clean (111) surface of platinum, surface Pt atom (bonded to 9 Pt, and to O of the adsorbate; 0.1 Å above the adsorbate-free surface's top heavy atom) beside intact adsorbed acetic acid, coverage 0.94 per nm² | r2SCAN on r2SCAN+rVV10 geometries | atoms-in-molecules (AIM) charge on Pt in the ground state 0.14 e | Bader charge of Pt with the core hole (hole charge included) 0.16 e